{"compound": "gas-phase reaction MoO2(acac)2 + cyclo[NHSiH2NHSiH2] → MoO2(NHSiH2NHSiH2OC(CH3)(CHC(O)(CH3)))(acac)", "system": "second reactant: a molecular model of a silazane ring of two Si; surface modeled: silicon nitride; acac: acetylacetonate", "method": "ωB97X-D3(BJ)", "Mo-O distance (broken bond, in the product) [Å]": 2.68, "Mo-O Mayer bond order (broken bond, in the product)": 0.10, "Mo-N distance (new bond in the product) [Å]": 1.96, "Mo-N Mayer bond order (new bond in the product)": 0.95, "Si-O distance (new bond in the product) [Å]": 1.70, "Si-O Mayer bond order (new bond in the product)": 0.93}